Simulation summary

PBE0-D3(BJ) predicts that the gas-phase reaction Ge(SiH3)Cl3 → Ge(SiH3)Cl2 + Cl has a d(Ge-Cl) to the leaving ligand in the reactant of 2.142 angstrom, a total Wiberg-Mayer bond order to the leaving ligand of 0.88, a relaxed bond stiffness (inverse compliance) of the bond being cleaved of 243 N/m, a Bader charge of the leaving ligand in the reactant of -0.54 e and an unrelaxed electronic dissociation energy of 383 kJ mol⁻¹.
PBE0-D3(BJ) gives the gas-phase reaction GeCl(OH)3 → Ge(OH)3 + Cl a d(Ge-Cl) to the leaving ligand in the reactant of 2.144 angstrom, a total Wiberg-Mayer bond order to the leaving ligand of 0.83, a relaxed bond stiffness (inverse compliance) of the bond being cleaved of 245 N/m, a Bader charge of the leaving ligand in the reactant of -0.57 e and an unrelaxed electronic dissociation energy of 412 kJ mol⁻¹.